Na2AgPO4 (space group I-42m, No. 121), neutral Na-on-Ag antisite, 32-atom cell / DD-r2SCANH / calculated widest gap near the Fermi level 5.279 eV / calculated gap between filled and empty levels 5.279 eV
Sc4Rh2AuCu (space group R-3m), (10-10) surface, 6.6 Å film / HISS / calculated band gap 0.00 eV
Zr2CuP (space group Amm2), Ag substituting for Cu, 1 in 7 / HSE06 hybrid DFT / substitution energy 1.14 eV
ordered GeS0.5Te0.5(1 1 0) surface (space group P21/m, No. 11), 13.1 Å film / DFT-LDA / ionization potential 5.05 eV